First-principles data

| crystal | symmetry | case | theory | remark | result |
|---|---|---|---|---|---|
| wurtzite AlN | P63mc | Na on Al's site, charge +2, spin 1, about C3v symmetry | r2SCAN on HSE06 geometries | the ground state is unsure; may be spin-contaminated | total spin-up minus spin-down population of the Al atoms 0.01 electrons; total spin-up minus spin-down population of the N atoms 1.92 electrons; total spin-up minus spin-down population of the Na atoms 0.07 electrons |
| sapphire (Al$_{2}$O$_{3}$) | - | $\mathrm{Cl_{O}}$-$\mathrm{Ge_{Al}}$, charge -1, spin 1/2, about C1 symmetry | DFT-HSE06 | - | total spin-up minus spin-down population of the Al atoms 0.09 electrons; total spin-up minus spin-down population of the Cl atoms 0.06 electrons; total spin-up minus spin-down population of the Ge atoms 0.54 electrons; total spin-up minus spin-down population of the O atoms 0.31 electrons |